{"compound": "Mo", "space_group": "Im-3m", "system": "cleavage through a sheet of Be on Mo sites in the (100) plane, 2.52 Be per nm² or 1 per 4 primitive cells of the plane, neutral cell, cut between atomic planes 1.58 Å apart", "method": "r2SCAN", "remark": "not checked against measurements; r2SCAN probably overstates the clean faces' magnetism", "change in rigid work of separation per Be atom relative to the pure crystal [eV]": -1.62, "peak tensile stress in unrelaxed cleavage [GPa]": 40.7, "relative change in maximum cleavage stress compared with the pristine crystal [%]": -5.1}